Calculated properties

According to r2SCAN+rVV10, a full inhibitor layer of 3-hexyne (bound by hexyne + H* → C6H11*) on amorphous HfO2 with 6.7 OH per 100 Å² of surface (surface cell area 1.19 nm², 2.5 molecules nm⁻²) (remark: one patch of a glass that a learned potential made; this layer may not form) has a mean length of the C-O bonds to the surface of 1.35 Å, a mean Bader charge of a molecule's largest adsorbed fragment of 0.60 e and a change in the cell's dipole moment from the uninhibited surface (positive if its positive end points outward) of 0.13 e Å. According to r2SCAN+rVV10, an inhibitor layer of butanal (bound by butanal + H* → C4H9O*) on beta-Si3N4 (0001) with 6.0 OH and 6.0 NH groups per nm² (surface cell area 1.50 nm², 0.7 molecules nm⁻²) (remark: the slab has a lower form; this layer may not form) has a mean length of the C-O bonds to the surface of 1.43 Å, a mean Bader charge of a molecule's largest adsorbed fragment of 0.61 e and a change in the cell's dipole moment from the uninhibited surface (positive if its positive end points outward) of 0.35 e Å. At the r2SCAN+rVV10 level, a full inhibitor layer of benzaldehyde (bound by benzaldehyde + H* → C7H7O*) on amorphous SiO2 with 4.1 OH per nm² (1.45 nm² cell, 3.4 molecules per nm²) (remark: one patch of a glass that a learned potential made; the slab has a lower form; this layer may not form) shows a mean length of the C-O bonds to the surface of 1.44 Å, a mean Bader charge of a molecule's largest adsorbed fragment of 0.59 e and a change in the cell's dipole moment from the uninhibited surface (positive if its positive end points outward) of 0.95 e Å. At the r2SCAN+rVV10 level, an inhibitor layer of 3-hexyne (bound by hexyne + H* → C6H11*) on amorphous WO3 with 4.1 OH per nm² (a model of tungsten's native oxide) (1.46 nm² cell, 0.7 molecules per nm²) (remark: one patch of a glass that a learned potential made) shows a mean length of the C-O bonds to the surface of 1.39 Å, a mean Bader charge of a molecule's largest adsorbed fragment of 0.73 e and a change in the cell's dipole moment from the uninhibited surface (positive if its positive end points outward) of 0.21 e Å.